Calculated properties

Crystal	Symmetry	Theory	Total spin moment (SOC included) [μB per formula unit]
HfPtZr	No. 69	r²SCAN	0.11
Fe3P4Pt	No. 6	r²SCAN	0.51
Cs2O12ScW3	No. 166	r²SCAN	1.00
AuIr3Y4	No. 123	r²SCAN	0.56
BaCsNp2O7	No. 123	r²SCAN	0.84
AsBa6Sb2Se	No. 14	r2SCAN+rVV10	0.96
BrI6U2	No. 1	r2SCAN+U	4.80
Na5O6W	No. 12	r²SCAN	1.00